Simulation summary

Hf3TiV2Si4Ge2 in Pmm2 by PBEsol => mean distance from Hf to its 12 nearest neighbours 2.869 Å
HfTiAu8Zn6 in Cmmm by r²SCAN => mean distance from Hf to its 12 nearest neighbours 2.932 Å
La6HfSc2 in Immm by r²SCAN => mean distance from Hf to its 12 nearest neighbours 3.489 Å
HfZrAu10Ag4 in Cmmm by PBEsol => mean distance from Hf to its 12 nearest neighbours 2.898 Å
Hf3TiPt6Ni6 in Fmm2 by r²SCAN => mean distance from Hf to its 12 nearest neighbours 2.724 Å
HfTi3Pt6Ni6 in Fmm2 by r²SCAN => mean distance from Hf to its 12 nearest neighbours 2.708 Å